Formula  System  Theory  Result
gas-phase ligand exchange via proton transfer RhF6 + CH3C(O)OH → Rh(CH3C(O)O)F5 + HF  -  ωB97X-D3(BJ)  S(TS) − ΣS(separated reactants) at 298 K and 1 bar, quartet path -121.2 J/(mol K); zero-point vibrational energy contribution to the activation enthalpy from separated reactants, quartet path -8.9 kJ/mol
the gas-phase abstraction Rh(EtCp)(chd) + H → Rh(cyclo[CH2CHCHCHCHCH])(EtCp) + H2  chd: 1,3-cyclohexadiene  ωB97X-D3(BJ)  ΔS‡(298 K, 1 bar) relative to separated reactants on the doublet surface -97.6 J/(mol K); ZPE contribution to ΔH‡ relative to the separated reactants on the doublet surface -6.6 kJ/mol
the gas-phase abstraction Zn(C2H5)2 + O → Zn(C2H4)(C2H5) + OH  -  ωB97X-D3(BJ)  ΔS‡(298 K, 1 bar) from separated reactants on the triplet surface -115.3 J/(mol K); ΔZPVE from separated reactants to the transition state on the triplet PES -17.6 kJ/mol
reaction of Si(CH3)4 with CH3CH2OH to form Si(CH3)3(OCH2CH3) and CH4 in the gas phase  -  ωB97X-D3(BJ)  molar activation entropy from infinitely separated reactants along the singlet reaction path at 1 bar and 298 K -152.2 J/(mol K); zero-point vibrational energy contribution to the enthalpy of activation from separated reactants along the singlet path -3.9 kJ/mol
gas-phase ligand exchange via proton transfer WCl6 + CH3C(O)OH → W(CH3C(O)O)Cl5 + HCl  -  ωB97X-D3(BJ)  molar activation entropy from infinitely separated reactants along the singlet reaction path at 1 bar and 298 K -172.2 J/(mol K); zero-point vibrational energy contribution to the enthalpy of activation from separated reactants along the singlet path -6.6 kJ/mol
reaction of MoCl4 with CH3SH to form Mo(CH3S)Cl3 and HCl in the gas phase  -  ωB97X-D3(BJ)  ΔS‡(298 K, 1 bar) from separated reactants on the triplet surface -154.7 J/(mol K); ΔZPVE from separated reactants to the transition state on the triplet PES -5.3 kJ/mol
gas-phase ligand exchange Al(CH3)2Cl + Si(CH3)3(N(CH3)2) → Al(N(CH3)2)(CH3)Cl + Si(CH3)4  -  ωB97X-D3(BJ)  molar activation entropy from infinitely separated reactants along the singlet reaction path at 1 bar and 298 K -245.3 J/(mol K); zero-point vibrational energy contribution to the enthalpy of activation from separated reactants along the singlet path 16.2 kJ/mol
the gas-phase ligand exchange W(CH3)6 + GeH4 → WH(CH3)5 + GeH3CH3  -  ωB97X-D3(BJ)  molar activation entropy from infinitely separated reactants along the singlet reaction path at 1 bar and 298 K -181.8 J/(mol K); zero-point vibrational energy contribution to the enthalpy of activation from separated reactants along the singlet path 18.8 kJ/mol